{"formula": "Al1 In3 Mg2 O8", "sg": "No. 166", "xc": "r²SCAN", "softest optical mode frequency at q = 0 (negative if unstable) [cm^-1]": 88.99, "mean electronic dielectric constant ε∞": 3.504, "polarization-averaged long-wavelength refractive index": 1.872, "ne − no": -0.013}
{"formula": "Cl4 Ga1 O1 Os1", "sg": "No. 12", "xc": "r2SCAN+rVV10", "softest optical mode frequency at q = 0 (negative if unstable) [cm^-1]": -64.57}
{"formula": "Hg1 Mg4 O5", "sg": "No. 12", "xc": "r²SCAN", "softest optical mode frequency at q = 0 (negative if unstable) [cm^-1]": 82.92, "average lattice thermal conductivity at 300 K [W/(m·K)]": 4.464, "isotropic average of the lattice thermal conductivity tensor at 300 K in the absence of isotopic disorder [W/(m·K)]": 4.508}
{"formula": "F3 P1 S1", "sg": "No. 31", "case": "under an applied pressure of 1 GPa", "xc": "HSE06+D3", "softest optical mode frequency at q = 0 (negative if unstable) [cm^-1]": 43.78}
{"formula": "CaO4Br2", "sg": "Ccce", "xc": "MACE-MPA-0+D3(BJ) (machine-learned potential)", "softest optical mode frequency at q = 0 (negative if unstable) [cm^-1]": 71.70}
{"formula": "Bi1 Sb2 Sc1 Se2 Te4", "sg": "No. 6", "case": "ε_biax = +1.5% in the (010) plane, all other strains zero", "xc": "r2SCAN+D3(BJ)", "softest optical mode frequency at q = 0 (negative if unstable) [cm^-1]": 37.44}
{"formula": "Cd3 Hg1 Te6 Zn2", "sg": "No. 156", "case": "under an applied pressure of 1 GPa", "xc": "Stillinger-Weber (force field)", "softest optical mode frequency at q = 0 (negative if unstable) [cm^-1]": 23.26}
{"formula": "Mn6 Nb1 Ta2 V3", "sg": "No. 65", "xc": "PET-OMat-S (machine-learned potential)", "softest optical mode frequency at q = 0 (negative if unstable) [cm^-1]": 109.5}
{"formula": "Al5 As3 P2", "sg": "No. 119", "case": "under an applied pressure of 1.5 GPa", "xc": "r²SCAN", "softest optical mode frequency at q = 0 (negative if unstable) [cm^-1]": 81.57, "mean electronic dielectric constant ε∞": 7.802, "polarization-averaged long-wavelength refractive index": 2.793}
{"formula": "As1 Na2 P1 Zn2", "sg": "No. 187", "xc": "PBEsol", "softest optical mode frequency at q = 0 (negative if unstable) [cm^-1]": 52.84}
{"formula": "Ag2 Ba1 Ge1 S1 Se3", "sg": "No. 1", "case": "ε_[100] = +2%, uniaxial", "xc": "r²SCAN", "softest optical mode frequency at q = 0 (negative if unstable) [cm^-1]": 35.37}
{"formula": "O4 Sb1 Ta1", "sg": "No. 36", "xc": "SevenNet-0+D3(BJ) (machine-learned potential)", "softest optical mode frequency at q = 0 (negative if unstable) [cm^-1]": 52.58}
{"formula": "Cd1 Hg2 S5 Se1 Zn3", "sg": "No. 8", "case": "(001)-plane biaxial strain: +2.4%", "xc": "PBEsol", "softest optical mode frequency at q = 0 (negative if unstable) [cm^-1]": 17.96}
{"formula": "Ru2PdPtO8", "sg": "Immm", "xc": "r²SCAN", "softest optical mode frequency at q = 0 (negative if unstable) [cm^-1]": -94.45}
{"formula": "chalcopyrite AgAlS2", "sg": "I-42d", "case": "-1% uniaxial strain along [001]", "xc": "r²SCAN", "softest optical mode frequency at q = 0 (negative if unstable) [cm^-1]": 36.59, "mean electronic dielectric constant ε∞": 5.267, "polarization-averaged long-wavelength refractive index": 2.295, "ne − no": -0.084, "experiment": "unstrained AgAlS2 (chalcopyrite, I-42d): refractive index 2.3"}
{"formula": "Ge1 Nb1 Ru1", "sg": "No. 187", "xc": "PBEsol", "softest optical mode frequency at q = 0 (negative if unstable) [cm^-1]": 116.4}